Simulation summary

Calculations on the band of the O-H stretch of weakly hydrogen-bonded OH bonded to Si (the lower in wavenumber of 2 such; one mode per cell) at the reacting site before the step O-MoCl4* + H2O → O-MoCl3(OH)* + HCl (earlier: MoCl5 binds at O-H and loses Cl as HCl) on SiO2(101) (α-cristobalite, 4.9 single silanols/nm²) (slab model with a cell area of 1.6 nm²) with r2SCAN+rVV10 yield a mean length of the stretching bonds of 0.969 Å, a Cartesian force constant between the bond's two atoms (along the bond) of 45.5 eV/Å² and a hydrogen-bond length from H to Cl of 2.28 Å.
With r2SCAN+rVV10, we obtain for the band of the Si-Cl stretch of Cl bonded to Si (one mode per cell) at the reacting site before the step H(g) + Cl* → HCl(g) (at a surface Si atom) on Cl:Si(001)-2×1 (slab model with a cell area of 2.4 nm²) a mean length of the stretching bonds of 2.057 Å and a Cartesian force constant between the bond's two atoms (along the bond) of 14.9 eV/Å².
Calculations on the band of the O-H stretch of hydrogen-bonded OH bonded to two Al (the 2nd highest in wavenumber of 3 such; 3 modes per cell) at the reacting site after the step O-H* + MoF6 → O-MoF5* + HF on hydroxylated α-Al2O3(0001), with 15.3 bridging OH per nm² (1.4 nm² cell) with rev-vdW-DF2 (remark: the product may have lower forms) yield a mean length of the stretching bonds of 0.973 Å.
With rev-vdW-DF2, we obtain for the band of the Ge-H stretch of GeH bonded to three Ge (mixed with the Si-H stretch of SiH bonded to Ge; one mode per cell) at the reacting site after the step SiH3* → SiH* + H2(g) (at two bonded surface atoms (Ge-SiH3 and Ge-H)) on otherwise hydrogen-terminated Ge(110) surface (slab model with a cell area of 1.4 nm²) (remark: the product may have lower forms) a mean length of the stretching bonds of 1.552 Å.
With DFT (PBEsol), we obtain for the band of the antisymmetric Ru-S stretch of S bonded to C and three Ru (one mode per cell) at the reacting site after the step EtSH → SEt* + H* (EtSH dissociates at a bond to H) on bare (0001)-oriented Ru (slab model with a cell area of 1.0 nm²) (remark: the product may have lower forms) a mean length of the stretching bonds of 2.282 Å.
Calculations on the band of the O-H stretch of hydrogen-bonded OH bonded to two Hf (one mode per cell) at the reacting site before the step OH* + aniline → NHPh* + H2O on hydroxyl-terminated monoclinic HfO2(-111) with 2.3 terminal and 2.3 bridged OH per nm² (slab model with a cell area of 1.3 nm²) with DFT (PBEsol) yield a mean length of the stretching bonds of 1.030 Å.
Calculations on the band of the Si-F stretch of F bonded to Si (mixed with the motion of the slab's own bonds; 9 modes per cell) on β-Si3N4(0001) with 6.0 F and 6.0 NH per nm² (slab model with a cell area of 1.5 nm²) with DFT (PBEsol) yield a mean length of the stretching bonds of 1.608 Å.
Calculations on the band of the Si-H stretch of SiH bonded to three Ge (mixed with the Si-H stretch of SiH bonded to two Ge and Si; one mode per cell) at the reacting site before the step Si-H* + Hf(NMe2)4 → Si-Hf(NMe2)3* + HNMe2 on H-terminated Si0.5Ge0.5(100)-(2×1) (one H per dimer atom) (slab model with a cell area of 1.2 nm²) with r2SCAN+rVV10 (remark: one random arrangement of the alloy) yield a mean length of the stretching bonds of 1.492 Å, a Cartesian force constant between the bond's two atoms (along the bond) of 16.3 eV/Å² and a share of the named motion in the band of 53 %.
Calculations on the band of the symmetric Si-Cl stretch of Cl bonded to Si (mixed with the Si-Si stretch of SiH bonded to two Cl and Si; one mode per cell) at the reacting site after the step SiH2Cl2(g) → SiHCl2* + H* (at the two atoms of one dimer (bare Si and bare Si)) on clean Si0.75Ge0.25(001)-2×1 (slab model with a cell area of 2.4 nm²) with DFT (PBEsol) (remark: the product may have lower forms) yield a mean length of the stretching bonds of 2.060 Å.
Calculations on the band of the symmetric N-H stretch of weakly hydrogen-bonded NH2 bonded to Al (3 modes per cell) at the reacting site before the step N-H* + Hf(NEtMe)4 → N-Hf(NEtMe)3* + HNEtMe on AlN(10-10), with one NH2 on each top Al and one H on each top N (0.9 nm² cell) with r2SCAN+rVV10 yield a mean length of the stretching bonds of 1.015 Å, a Cartesian force constant between the bond's two atoms (along the bond) of 40.4 eV/Å² and a hydrogen-bond length from H to N of 2.23 Å.
Calculations on the band of the O-H stretch of weakly hydrogen-bonded OH bonded to Ga (5 modes per cell) on OH/H2O-terminated GaN(0001) (3:1 ratio, all surface Ga atoms capped) (slab model with a cell area of 1.0 nm²) with DFT (PBEsol) (remark: the slab has an unscreened polarization field) yield a mean length of the stretching bonds of 0.985 Å.